{"formula": "Ti₂GeSi₃", "sg": "C2", "case": "(100)-oriented surface, slab thickness = 4.2 Å", "xc": "PBEsol", "average distance from each atom to its closest neighbor [Å]": 2.460, "distance between the top and bottom atomic planes of the slab [Å]": 2.442, "shortest nearest-neighbor distance [Å]": 2.405}